Calculations on Cs3InSe3 in P63/m with r2SCAN yield a formation enthalpy of -1.21 eV/atom.